First-principles data

Crystal	Space group	Case	Functional	Remark	Result
Cd4Mg3ZnS2Te6	Cm	+3% shear strain between [010] and [100]	PET-OMAD-S (machine-learned potential)	-	elastic strain energy 1.045 meV atom⁻¹; shearing stress (τ) 0.355 GPa
Cu₂BaSiTe₄	I222	-	r²SCAN	-	V/N 31.6 A^3/atom
La₆P₃As₂Bi	C2/m	-	r²SCAN	-	V/N 29.9 A^3/atom
NiO	R3m	-	GGA-PBEsol	doubtful: two programs disagree under PBEsol	density of states within about 0.2 eV of the Fermi energy 0.970 states/eV per atom
Hg₃ZnBeTe₅	Pm	(001) plane strained biaxially by -2%	GGA-PBEsol	-	elastic strain energy 6.164 meV atom⁻¹; mean biaxial stress (tension positive) -1.594 GPa
CdUO₄	R3̄m	-	mBEEF	doubtful: the result may have an error that comes from the set-up or the analysis	electron effective mass m* 3.86 m_e
In₂CdCu₂Se₅	Cm	(001)-plane biaxial strain: +1.6%, cell clamped out of plane	SevenNet-l3i5 (machine-learned potential)	-	elastic strain energy 4.593 meV atom⁻¹; mean biaxial stress (tension positive) 1.689 GPa
Co₈TiY₃	R3m	-	PBEsol+DMFT	-	largest long-lived d-shell local moment in the paramagnetic state 0.323 Bohr magnetons; highest instantaneous on-site magnetic moment of the d electrons 1.648 Bohr magnetons; m*/m_band 1.541
MoRuCo	P63/mmc	-	GGA-PBEsol	-	V/N 12.8 A^3/atom
PbBa₄O₅	I4	-	SevenNet-0 (machine-learned potential)	-	V/N 21.5 A^3/atom
Sn₂NbTiAs₂	P4mm	-	GGA-PBEsol	-	V/N 19.4 A^3/atom
Mo2ReS4Se2	Cm	-0.75% biaxial strain in the (001) plane	r2SCAN+D3(BJ)	-	elastic strain energy 0.636 meV atom⁻¹; mean biaxial stress (tension positive) -0.579 GPa
Ba2SrFe3O9	P-3m1	+2.25% shear strain between [11-20] and [1-100]	HISS	-	calculated bandgap energy 0.00 eV
AgMg₂O₆I	R3	R3 configuration, 25% heteroatomic pairs	GGA-PBEsol	-	relative energy taking the R3 atomic ordering with 100% unlike-species pairs as zero 42.44 meV atom⁻¹
Ag₇Ni	Fm3̄m	-	r²SCAN	-	calculated bandgap energy 0.00 eV
Al₂InB₂Sb₄P	Imm2	-	r²SCAN	-	E_form 0.03 eV per atom